Computed values

Calculations on a Bi dopant on a Zr site in rhombohedral Hf₂ZrS₃Se₃ (space group R3) (1 out of 4) with r2SCAN+rVV10 yield an energy of substitution of 4.90 eV.